[rev-vdW-DF2] PBr2 (P-1): electron effective mass m* = 1.05 m_0